Bi–K co-substituted CaTiO₃ perovskite, 1 Bi + 1 K on Ca sites in a 8-f.u. cell (stress-free Pm cell, most stable ordering found, pseudocubic frame with a ≤ b ≤ c, single-domain state at 0 K, strain held fixed) was studied in DFT (LDA) (remark: the same calculation in r2SCAN+rVV10 missed its lab check; the perovskite cell's tilts and polarity may come from its cation order; functionals disagree over twofold along one direction; functionals give different space groups; the cell is polar, so this may be a frozen ferroelectric's response; r2SCAN+rVV10 overestimates undoped CaTiO3's permittivity), where its smallest principal value of the zero-frequency dielectric tensor equals 33.6, its principal static dielectric constant ε2 (ε1 ≤ ε2 ≤ ε3) equals 135 and its largest eigenvalue of the static dielectric tensor equals 142.
(Ca, Zr) co-substituted perovskite BaTiO₃ (2 Ca on Ba sites and 2 Zr on Ti sites per 8 formula units) (1 SQS, σ = 0, Cm, apc ≤ bpc ≤ cpc, monodomain, 0 K, clamped lattice) was studied in r2SCAN+rVV10 with PBEsol's Born charges and ε∞ (remark: this method missed its lab check; functionals disagree over twofold along one direction; the cell is polar, so this may be a frozen ferroelectric's response; its symmetry isn't settled), where its smallest principal value of the zero-frequency dielectric tensor equals 23.4, its principal static dielectric constant ε2 (ε1 ≤ ε2 ≤ ε3) equals 59.2 and its largest eigenvalue of the static dielectric tensor equals 60.8.
RP Sr₄Hf₃O₁₀ (film with -2% biaxial strain in the (001) plane, P21/c symmetry, ideal Ruddlesden-Popper frame with a ≤ b, single-domain state at constant strain and 0 K) was studied in DFT (LDA) (remark: not checked against measurements; the Ruddlesden-Popper cell can't hold tilts that may lower it), where its smallest principal value of the zero-frequency dielectric tensor equals 18.3, its principal static dielectric constant ε2 (ε1 ≤ ε2 ≤ ε3) equals 25.3 and its largest eigenvalue of the static dielectric tensor equals 35.6.
NaTaO₃ in its perovskite form ((111)-oriented film under +2% biaxial strain, space group P21/c, pseudocubic axes with a ≤ b ≤ c, single domain, 0 K, constant strain) was studied in r2SCAN+rVV10 with PBEsol's Born charges and ε∞ (remark: this method missed its lab check; its force constants are noisier than usual; the soft mode is very sensitive to the pseudopotentials), where its smallest principal value of the zero-frequency dielectric tensor equals 168, its principal static dielectric constant ε2 (ε1 ≤ ε2 ≤ ε3) equals 259 and its largest eigenvalue of the static dielectric tensor equals 377.
Within DFT-PBEsol, the 8-formula-unit SrTiO₃ perovskite supercell with 4 Ba substituted for Sr (one quasi-random cell, (111) film clamped to the lattice of SrRuO3, space group Cc, pseudocubic axes a ≤ b ≤ c, single domain at 0 K and fixed strain) (remark: the same calculation in r2SCAN+rVV10 missed its lab check; functionals disagree over twofold along one direction; for one orientation of the dopants; the cell is polar, so this may be a frozen ferroelectric's response; omits the quantum motion that keeps real SrTiO3 non-polar) is found to have a smallest principal value of the zero-frequency dielectric tensor of 89.8, a principal static dielectric constant ε2 (ε1 ≤ ε2 ≤ ε3) of 149 and a largest eigenvalue of the static dielectric tensor of 149.
Within r2SCAN+rVV10 with PBEsol's Born charges and ε∞, perovskite SrHfO3 with 2 In for Hf and 1 O vacancy in 8 formula units (lowest arrangement found, stress-free, space group Pm, pseudocubic axes a ≤ b ≤ c, single domain at 0 K and fixed strain) (remark: this method missed its lab check) is found to have a smallest principal value of the zero-frequency dielectric tensor of 20.9, a principal static dielectric constant ε2 (ε1 ≤ ε2 ≤ ε3) of 24.5 and a largest eigenvalue of the static dielectric tensor of 25.3.
(Na, Ta) co-substituted perovskite SrTiO₃ (2 Na on Sr sites and 2 Ta on Ti sites per 8 formula units) (1 SQS, σ = 0, Cm, apc ≤ bpc ≤ cpc, monodomain, 0 K, clamped lattice) was studied in DFT-PBEsol (remark: the same calculation in r2SCAN+rVV10 missed its lab check; a very soft mode makes the permittivity uncertain along one axis; the cell is polar, so this may be a frozen ferroelectric's response; omits the quantum motion that keeps real SrTiO3 non-polar), where its smallest principal value of the zero-frequency dielectric tensor equals 65.7, its principal static dielectric constant ε2 (ε1 ≤ ε2 ≤ ε3) equals 91.8 and its largest eigenvalue of the static dielectric tensor equals 161.
Within DFT (LDA), TiO₂:In,H (rutile, 2 In_Ti + 2 H_i in 8 f.u.) (lowest arrangement found, stress-free, space group Pm, the ideal rutile cell's axes a ≤ b, single domain at 0 K and fixed strain) (remark: the same calculation in r2SCAN+rVV10 missed its lab check; undoped rutile TiO2 comes out much too soft) is found to have a smallest principal value of the zero-frequency dielectric tensor of 24.7, a principal static dielectric constant ε2 (ε1 ≤ ε2 ≤ ε3) of 48.5 and a largest eigenvalue of the static dielectric tensor of 112.